## bare Ta(110) surface, ordered monolayer of the carboxylic acid C12H24O3 (R-COOH → RCOO* + ½ H2, R = 11-hydroxyundecyl), 3.72 × 10¹⁴ molecules/cm², 2 per cell
rev-vdW-DF2 results
remark: a carboxylate has bent over, and binds through its carbon too
number of gauche defects in the tails: 0 per cell
number of adsorbate–surface bonds averaged over the molecules: 8 per molecule
bond length ⟨r(O_mol–Ta_surf)⟩: 2.25 Å
bond length ⟨r(C_mol–Ta_surf)⟩: 2.54 Å